{"formula": "cyclo[CH(SiH3)CHCHCHCH]* → cyclo[CH(SiH2)CHCHCHCH]* + H* on Si-terminated C54-TiSi2(111)", "xc": "optB88-vdW//rev-vdW-DF2", "remark": "not checked against measurements", "reaction energy with each species adsorbed separately [eV]": -0.29}
{"formula": "methylated a-SiO2 representing SiOCH, with surface densities of 2.8 nm⁻² for Si-CH3 and 1.4 nm⁻² for OH", "case": "reaction Ru(tmm)(CO)3 → Ru(tmm)(CO)2* + CO (Ru(tmm)(CO)3 = tricarbonyl(trimethylenemethane)ruthenium) at a full inhibitor layer of butanoic acid (bound by nPrCOOH + OH* → C4H7O2* + H2O; 0.7 per nm²), 1.45 nm² surface unit cell", "xc": "optB88-vdW//r2SCAN+rVV10", "remark": "not checked against measurements; one patch of a glass that a learned potential made; the slab may have a lower form", "ΔE_r for forming the adsorbed products from the non-interacting reactants [eV]": 0.60, "net reaction energy with reactants and products at infinite separation [eV]": 0.86}
{"formula": "reaction iPr-amd* → CH3CH(CH3)NC(CH3)NC(CH3)CH3* + H* on Cu(111)", "case": "iPr-amd: N,N'-diisopropylacetamidinate", "xc": "RPBE//rev-vdW-DF2", "remark": "not checked against measurements", "reaction energy with each species adsorbed separately [eV]": 0.98}
{"formula": "NiAl(110) with 9.7 fluorine atoms per square nanometre on the terrace", "case": "etch step *NiF + *F → NiF2(g) (the Ni is an adatom, and takes F from the terrace), surface unit cell of 0.92 nm²", "xc": "RPBE//r2SCAN+rVV10", "remark": "not checked against measurements", "reaction energy with the product kept adsorbed in its lowest-energy geometry found [eV]": -0.09}